First-principles data

At the HSE06 level, Sr_{Hf} in ordered Hf0.5Zr0.5O2 (Pc) (net spin 1 μB at charge +1 and 0 μB at charge 0) (remark: the same atoms are lower as another defect; such energies were too low in their lab check) shows a vertical emission energy if radiative (electron capture at charge +1) of 3.43 eV.

At the TASK level, a near-interface hydrogen interstitial in a-HfO2/ML-WS2 (5.6 Å into the amorphous HfO2 from interface 2, bonded to 1 O at charge +1, bonded to 3 Hf at charge -1) (remark: one site in one model; shallow levels aren't counted; its depth differs with its charge) shows a stable charge across the gap of monolayer WS2 of 1 e.